Calculated properties

near-interfacial O_i defect in an a-HfO₂/a-SiO₂ stack, 2.1 Å from interface 2 in the amorphous HfO₂ layer, with 1 Hf and 1 Si nearest neighbors at charge 0 versus 2 Hf and 1 Si at charge -2 by TASK (remark: one site in one model; shallow levels aren't counted; the defect moves or rebonds away from this site; its depth differs with its charge) → stable charge with the Fermi level at the VBM of amorphous HfO2 0.00 e, stable charge with the Fermi level at the CBM of amorphous HfO2 -2 e